| compound | space group | case | functional | remark | result |
|---|---|---|---|---|---|
| PtCu5TaTi | Pmm2 | (001) plane strained biaxially by -3.6%, remaining dimensions unchanged | HISS | - | calculated band gap 0.00 eV |
| Hf3Si4C2Ge5 | R3m | - | PET-OMAD-S (machine-learned potential) | without LO-TO splitting | highest optical phonon frequency at Γ 696 1/cm |